When Li5Sc4MoIr4AuSn5 [I-4] is calculated with r²SCANh, the theoretical energy gap including spin-orbit interaction is 1.20 eV, the calculated density is 9.41 g/cm^3 and the ΔE vs. competing phases is -32 meV per atom.
When Co2RbSb2 [I4/mmm, No. 139] is calculated with r2SCAN, the calculated density is 5.76 g/cm^3, the ΔE vs. competing phases is 167 meV per atom, the atomisation energy per atom is 3.16 eV atom⁻¹ and the electronic density of states at the Fermi level N(E_F) is 0.38 per eV per atom.
When Cu3Au3Ta2Se8 [R3m] (temperature: 600, bands: hse06, carriers: holes, doping: 19) is calculated with AMSET without the carriers' screening of phonons (r²SCAN's bands fitted to HSE06's, with spin-orbit coupling), the AMSET thermopower at 600 K for 10¹⁹ cm⁻³ hole doping is 484 μV K⁻¹, the maximum p-type power factor at 600 K from AMSET is 29.3 μW/(cm K²), the AMSET best-axis power factor S²σ at optimal hole doping at 600 K is 32.1 μW/(cm K²), the AMSET p-type PF_best/PF_worst at 600 K and the optimal doping for the best axis is 1.4 and the p-type zT_max at 600 K for an assumed κ_lat is 1.09.
We ran r²SCAN+U on MgNiMnF6 [P-421m] and found that its rigidity modulus is 41 GPa and its elastic modulus is 109 GPa.
We ran HSE06 with spin-orbit coupling where it matters on In4O5(NO3)2 [C2/c] (carriers: electrons) and found that its electron effective mass m* is 0.47 m₀.
When Zn2Ni2PdPtO8 [P2221] is calculated with r²SCAN+U, the largest atomic magnetic moment is 1.68 μB, the J_s is 0.00 T and the energy advantage of parallel spin alignment over the best alternative arrangement is -3 meV per magnetic atom.
We ran r²SCAN+D4 on the SiB2C4SOClF27(12-1) surface [P1, No. 1] and found that its surface energy is 0.06 J m-2.
When Al2CuAgSe4 [I-42m, No. 121] is calculated with HSE06, the V/N is 23.3 Å3/atom.